DFT results

r2SCAN+U and HSE06 gives W3V5O20 in No. 1 (remark: signs depend on the cell's orientation) a piezoelectric coefficient e21 of 0.18 C/m2, a piezoelectric coefficient e22 of -0.84 C/m2, a piezoelectric coefficient e23 of -0.68 C/m2, a piezoelectric coefficient e24 of 0.33 C/m2, a piezoelectric coefficient e25 of 0.01 C/m2 and a piezoelectric coefficient e26 of -0.20 C/m2.
r2SCAN meta-GGA predicts that MnP-type ZrTe has an electron–phonon mass-enhancement parameter λ of 0.28, a relative contribution of the three lowest phonon branches to λ of 27 %, a superconducting transition temperature of 0.00 K, a Tc (anisotropic) of 0.00 K, a Sommerfeld constant γ including the electron-phonon factor (1 + λ) of 2.4 mJ/(K² mol of formula units) and a D(EF) including both spins of 0.39 per eV per atom.